DFT results

1. o-HfO2 (Pca2_1) anion-doped with Se on 1.56% of the anion sublattice, Hf32O63Se cell at its equilibrium lattice parameters: r²SCAN+rVV10 volume/cation 33.48 Å³, mean polar shift of the anions from ideal fluorite positions 0.302 Å
2. monoclinic HfO2, complex of tin on the hafnium site and tungsten on the hafnium site (SnHf–WHf), q = -1, S = 1/2, approximately C1 symmetry: DD-PBE0 on HSE06 geometries (remark: this charge is never the stable one; may be spin-contaminated) total spin-up minus spin-down population of the Hf atoms -0.01 electrons, total spin-up minus spin-down population of the O atoms -0.06 electrons, total spin-up minus spin-down population of the Sn atoms -0.37 electrons, total spin-up minus spin-down population of the W atoms 1.44 electrons